formula & space group & system & functional & remark & formation enthalpy [eV atom⁻¹] \\
\hline
rhombohedral magnesium hafnate & #161 & - & PBE & - & -3.21 \\
TaSi4C5 & P3m1 & - & PET-MAD-S 1.6 (machine-learned potential) & - & -0.21 \\
orthorhombic PdAu & #74 & - & MACE-MPA-0 (machine-learned potential) & - & -0.07 \\
monoclinic BaNi$_{2}$GeAs & #12 & C2/m order with 44% unlike pairs & WC & doubtful: it includes the strain energy of another functional's geometry & -0.59 \\
tetragonal Li$_{2}$FeHfF$_{8}$ & #82 & - & PBE+U & - & -3.47 \\
MgAg2GeTe4 & I-4 & - & PET-MAD-S 1.6 (machine-learned potential) & - & -0.34 \\
orthorhombic Nb$_{3}$ZrO$_{8}$ & #25 & - & r2SCAN+rVV10 & doubtful: it includes the strain energy of another functional's geometry & -2.89 \\
tetragonal CoMnSb & #119 & - & WC & not the ground state; doubtful: it includes the strain energy of another functional's geometry & 0.05 \\